Simulation summary

1. WFeCo2 in P4/mmm: DFT-HSE06 density of states N(E) averaged over approximately E_F ± 0.4 eV 0.288 states/eV per atom
2. Co4PtNiAl2 in C2/m, Zn replacing Al (Zn_Al), sublattice concentration 1/8: DFT-PBEsol density of states N(E) averaged over approximately E_F ± 0.4 eV 1.105 states/eV per atom, spin polarization near E_F -54.10 %, net spin magnetic moment per cell 23.12 Bohr magnetons, largest single-site spin moment (m_max) 1.416 Bohr magnetons